Calculated properties

We ran transition-state theory on r2SCAN+rVV10 on the reaction Si-O + H2S → Si-SH + H-O of one molecule with one Si-O bond in amorphous SiOCN with 11% H (modelled as Si40O40N18C10H14) (at one 1.63 Å bond picked for a low transition state, with the attacked Si bonded to 4 O, and the leaving O to 2 Si at an angle of 144° to the bond) (remark: not checked against measurements; the glass is a bond-switching model; no tunnelling or back reaction) and found that its log₁₀ A (pre-exponential factor A in s⁻¹, with zero-point correction, 900 °C) is 11.5.

When the reaction As-Se + HCl → As-Cl + H-Se of one molecule with one As-Se bond in As$_2$Se$_3$ in non-crystalline form (at one 2.4 Å bond picked as typical, with the attacked As bonded to 3 Se, and the leaving Se to 1 Se and 1 As at an angle of 97° to the bond) is calculated with transition-state theory on r2SCAN+rVV10 (remark: not checked against measurements; a learned potential made the glass; other bonds change too; the highest of 2 saddles; no tunnelling or back reaction), the log₁₀ A (pre-exponential factor A in s⁻¹, with zero-point correction, 25 °C) is 12.8, the log10(k/s⁻¹) at 400 °C, with the molecule already next to the bond is 3.2, the log₁₀ A (pre-exponential factor A in s⁻¹, with zero-point correction, 400 °C) is 12.9, the log10(k/s⁻¹) at 900 °C, with the molecule already next to the bond is 7.3 and the log₁₀ A (pre-exponential factor A in s⁻¹, with zero-point correction, 900 °C) is 12.9.

When the reaction Se-Se + CH3OH → Se-OCH3 + H-Se of one molecule with one Se-Se bond in GeSe$_2$ in non-crystalline form (at one typical 2.34 Å bond, attacked Se bonded to 1 Se and 1 Ge, leaving Se bonded to 1 Se and 1 Ge at 98° to the bond) is calculated with transition-state theory on r2SCAN+rVV10 (remark: not checked against measurements; a learned potential made the glass; other bonds change too; no tunnelling or back reaction), the log₁₀ A (pre-exponential factor A in s⁻¹, with zero-point correction, 25 °C) is 14.2, the log10(k/s⁻¹) at 400 °C, with the molecule already next to the bond is -4.6, the log₁₀ A (pre-exponential factor A in s⁻¹, with zero-point correction, 400 °C) is 12.7, the log10(k/s⁻¹) at 900 °C, with the molecule already next to the bond is 2.3 and the log₁₀ A (pre-exponential factor A in s⁻¹, with zero-point correction, 900 °C) is 12.2.

We ran transition-state theory on r2SCAN+rVV10 on the reaction Si-O + HCl → Si-Cl + H-O of one molecule with one Si-O bond in Si$_4$O$_5$N$_2$ in non-crystalline form (scission of a representative 1.64 Å bond, with 3 O and 1 N around the attacked silicon and 2 Si subtending 117° at the leaving oxygen) (remark: not checked against measurements; a learned potential made the glass; no tunnelling or back reaction) and found that its log₁₀ A (pre-exponential factor A in s⁻¹, with zero-point correction, 25 °C) is 12.6, its log10(k/s⁻¹) at 400 °C, with the molecule already next to the bond is 5.4, its log₁₀ k$_{eff}$ (effective rate per bond in s⁻¹, equilibrium with 1 bar gas, 400 °C) is -8.9, its log₁₀ A (pre-exponential factor A in s⁻¹, with zero-point correction, 400 °C) is 12.3, its log10(k/s⁻¹) at 900 °C, with the molecule already next to the bond is 8.2 and its log₁₀ k$_{eff}$ (effective rate per bond in s⁻¹, equilibrium with 1 bar gas, 900 °C) is -3.0.